Formula & Case & Method & Remark & Result \\
\hline
amorphous HfO₂ surface bearing 6.7 OH groups per nm² & reaction [C3H4F3S]* + HfCl4 → Cl* + [C3H4F3S]HfCl3 at a full inhibitor layer of CF3C2H4SH (bound by CF3C2H4SH + OH* → C3H4SF3* + H2O; 3.3 per nm²), less one molecule per cell,, 1.19 nm² cell, gas at 10 Pa & transition-state theory on r2SCAN+rVV10 & not checked against measurements; from a constrained structure, not a true saddle; one patch of a glass that a learned potential made; the constraint may raise the top; the products lie above the transition state; with estimated vibrations & log10 A (s⁻¹), reaction from the adsorbed state, 250 °C 13.1; log10 of the rate constant from the adsorbed state in s⁻¹ at 250 °C -2.8 \\
β-Si3N4(0001) with 6.0 OH and 6.0 NH per nm², carrying the product of Mo(cht)(CO)3 → Mo(cht)(CO)2* + CO & H2 adsorbed, 1.50 nm² cell & ωB97M-V//r2SCAN+rVV10 & not checked against measurements; the precursor's own reaction is doubtful; the slab has a lower form & adsorption energy of the intact molecule, negative when bound -0.09 eV \\
Si(100)-(2×1), with one OH and one H on each dimer, and every OH on the same side of the row & reaction O-H* + Ru(tmm)(CO)3 → O-Ru(CO)3(tmm·H)* (Ru(tmm)(CO)3 = tricarbonyl(trimethylenemethane)ruthenium) at a full inhibitor layer of (dimethylamino)trimethylsilane (bound by SiMe3(NMe2) + H* → SiC3H9* + C2H7N; 3.4 per nm²), less one molecule per cell,, 1.18 nm² cell, gas at 10 Pa & transition-state theory on HSE06-D3(BJ)//r2SCAN+rVV10 & not checked against measurements; with estimated vibrations & log10 of the rate constant from the adsorbed state in s⁻¹ at 250 °C -3.8 \\
pristine Cu(100) & reaction MoCl5 → MoCl4* + Cl* at a full inhibitor layer of aniline (bound by aniline → C6H6N* + ½ H2; 3.9 per nm²), 1.01 nm² cell, gas at 10 Pa & transition-state theory on r2SCAN+rVV10 & not checked against measurements; from a constrained structure, not a true saddle; the adsorbed precursor is ionized, so this holds only at about one per cell; the inhibitors move aside, over an unknown barrier; the product can fall back, so it assumes a further step that takes 1 s; the top may be a constrained point on the way into the layer; with estimated vibrations & log10 of the net rate per site in s⁻¹ at 250 °C, ignoring competing reactions 0.5; log10 of the net rate per site in s⁻¹ at 400 °C, ignoring competing reactions 0.1; log10 of the net rate per site in s⁻¹ at 550 °C, ignoring competing reactions -2.0 \\